r²SCAN+rVV10 with HSE06 band edges gives the Cu₂HgGeS₄ (001)/SrTiO₃ (100) interface a valence band offset ΔEv (positive if lower in SrTiO₃) of 1.45 eV and a conduction band offset ΔEc (positive if lower in SrTiO₃) of -0.81 eV.